Computed values

Crystal; Case; Functional; Remark; in-plane IR intensity per cell (x + y) [km/mol]
amorphous SiO2 with 4.1 OH per nm²; band of the antisymmetric deformation of CH3 bonded to N (3 modes per cell) at the reacting site before the step O-H* + (O)2Hf(C5H5)(NMe2)* → (O)3Hf(C5H5)* + HNMe2 (earlier: HfCp(NMe2)3 binds at O-H and loses NMe2 as HNMe2, then the grafted group loses NMe2 as HNMe2 to another O-H), 1.5 nm² cell; PBEsol; "not checked against measurements; one small patch, and a learned potential made the glass; rough, from few k-points"; 42